Calculated properties

## YbZnPb, (10-10) film, about 8 Å thick, with Li for the outermost Zn
HSE12 results
remark: doubtful
electronic density of states near the Fermi level (within about 0.2 eV): 0.493 states/eV per atom

## CaLaZn (space group I4mm), (100)-oriented surface, 5.4 Å film
HSE results
electronic density of states near the Fermi level (within about 0.2 eV): 0.555 states/eV per atom

## Ge₃Sc (space group Cmcm), (001)-oriented surface, 9.5 Å film
DFT-LDA results
electronic density of states near the Fermi level (within about 0.2 eV): 0.494 states/eV per atom

## RuIr3Co, (001) film, about 10 Å thick (on the ordered crystal's own axes)
GGA-PBEsol results
electronic density of states near the Fermi level (within about 0.2 eV): 1.213 states/eV per atom
spin polarization P close to the Fermi level: -0.54 %
maximum spin magnetic moment on a single atom: 1.341 μB